Simulation summary

* V9Se8 (P1), Cl atom occupying a Se lattice site (site 2 of 8), 1 in every 16 substituted: r²SCAN unit-cell edge length a 6.679 Å, cell length b 6.793 Å, cell parameter along the c axis 6.760 Å, average nearest-neighbor distance at the 6-coordinate dopant site 2.554 Å, relative change in volume per atom -0.300 %
* Ti3SiO8 (Pm): GGA-PBEsol unit-cell edge length a 5.756 Å, cell length b 3.656 Å, cell parameter along the c axis 8.749 Å
* GdNbO4 (C2/c), vanadium atom occupying a Nb lattice site, 1 in every 4 substituted: GGA-PBEsol unit-cell edge length a 7.303 Å, cell length b 11.09 Å, cell parameter along the c axis 5.167 Å, average nearest-neighbor distance at the 4-coordinate dopant site 1.733 Å, relative change in volume per atom 0.024 %
* AlB2-type VB2, Ga atom occupying a B lattice site, 1 in every 16 substituted: r²SCAN unit-cell edge length a 3.051 Å, cell parameter along the c axis 3.053 Å, average nearest-neighbor distance at the 3-coordinate dopant site 1.929 Å, relative change in volume per atom 5.851 %